Task: estimate the DFT (PBEsol) result for Co [P6$_3$/mmc] (in tension along [2-1-13], other stresses relaxed) (remark: past the first instability in PBEsol).
Answer: stiffness of the softest long-wavelength acoustic mode at a tensile strain of 8.8% -60.4 GPa and stiffness of the softest long-wavelength acoustic mode at a tensile strain of 10% -1043.6 GPa

Task: estimate the r2SCAN meta-GGA result for O2 Ru1 [P4$_2$/mnm] (rutile-type structure, in shear on (110) along [001], other stresses relaxed) (remark: run without spin, though a magnetic state lies lower at the highest stress; past the first instability in r2SCAN).
Answer: stiffness of the softest long-wavelength acoustic mode at a shear strain of 28% 24.9 GPa

Task: estimate the r2SCAN meta-GGA result for C1 Si1 [P6$_3$mc] (wurtzite structure, in tension along [0001], other stresses relaxed).
Answer: stiffness of the softest long-wavelength acoustic mode at a tensile strain of 12.5% 108.5 GPa

Task: estimate the r2SCAN meta-GGA result for Al1 As1 [F-43m] (in shear on (110) along [1-10], other stresses relaxed).
Answer: stiffness of the softest long-wavelength acoustic mode at a shear strain of 45.5% 0.1 GPa

Q: What does r2SCAN meta-GGA give for Ru [Fm-3m] (in compression along [110], other stresses relaxed) (remark: past the first instability in r2SCAN)?
A: The minimum Christoffel stiffness over all directions and polarizations (8% strain in compression) is 113.6 GPa and the minimum Christoffel stiffness over all directions and polarizations (14% strain in compression) is 39.8 GPa.

Q: What does r2SCAN meta-GGA give for Ga1 Sb1 [F-43m] (in hydrostatic tension)?
A: The smallest elastic wave modulus under an average linear strain of 12% is 14.4 GPa.